Simulation summary

[PBEsol] bixbyite In2O3 (Ia-3), C2-symmetric In site: nearest-neighbor In–O distance (2 O atoms) = 2.14 angstrom, In–O bond-stretching force constant (2 nearest O neighbours) = 5.8 eV/Å², d(In–O) for the 3rd–4th nearest O atoms = 2.21 angstrom, k_stretch(In–O) for the 3rd–4th nearest O = 3.5 eV/Å², In–O distance (5th to 6th nearest O atoms) = 2.23 angstrom, radial spring constant between indium and the 5th to 6th closest oxygen atoms = 3.3 eV/Å²
[r2SCAN-D4/SMD//B3LYP-D4] aqueous Si-Ge scission with F⁻ as the etching species (Si(GeH₃)(OH)₂-GeH₃ cluster for SiGe), associative pathway, 3 additional explicit waters, etchant concentration 1 mol/L (remark: this method missed its lab check): complexation free energy at 25 °C (reactant complex minus separated reactants) = 6.4 kJ/mol, Gibbs free energy change at 25 °C from the separated reactants to transition state 1 (Si-F bond-forming step) = 40.8 kJ/mol, G(first intermediate, adduct) − G(separated reactants) at 25 °C = 17.5 kJ/mol, ΔG‡(TS2) with respect to the separated reactants for Si–Ge bond scission at 25 °C = 19.2 kJ/mol, ΔG(separated reactants → Int2) at 25 °C, with the bond cleaved and a new substituent on the central atom = -1.5 kJ/mol, free energy of the H-transfer transition state TS3 relative to the isolated reactants at 25 °C = -3.9 kJ/mol
[transition-state theory on HSE06-D3(BJ)//r2SCAN+rVV10] non-crystalline HfO₂ with 6.7 surface OH groups per square nanometer, inhibitor layer of pyridine (bound by pyridine → pyridine*), supercell area 1.19 nm², surface density 0.8 molecules per nm² (remark: r2SCAN+rVV10 missed its lab check on layers' densities and losses; one patch of a glass that a learned potential made; this layer may not form): log10(k_des/s⁻¹) for molecular desorption at 150 °C = 0.9, log10(k_des/s⁻¹) for molecular desorption at 250 °C = 4.0, log10(k_des/s⁻¹) for molecular desorption at 350 °C = 6.1, log10(k_des/s⁻¹) for molecular desorption at 450 °C = 7.5
[r2SCAN] a-InGaZnO (In:Ga:Zn = 1:3:2), O atom (bonded to 1 In and 2 Ga; 3.00 Å from the defect) at an O vacancy holding two H (charge 0; as two H on metals; the missing O was bonded to 2 In and 1 Ga; nearest metals In at 1.8 Å, Ga at 1.8 Å, In at 2.3 Å, Ga at 3.1 Å and Ga at 3.2 Å) (remark: such values missed their lab check; a learned potential made the glass): C_Q(¹⁷O) = 5.58 MHz, EFG asymmetry parameter η = 0.47